DFT results

compound & case & functional & remark & ¹⁷O NMR quadrupolar coupling parameter C_Q [MHz] & electric field gradient asymmetry parameter \\
\hline
a-InGaZnO₄ at a low density of 5.24 g/cm³ & O atom (bonded to 1 Ga and 2 Zn; to 2 Ga and 1 Zn without the defect; 3.17 Å from the defect) at interstitial H (charge +1; as a hydroxyl; nearest metals In at 2.6 Å, Zn at 2.6 Å, Ga at 2.7 Å, In at 2.8 Å and Zn at 2.8 Å) & r2SCAN & such values missed their lab check; a learned potential made the glass & 4.48 & 0.87 \\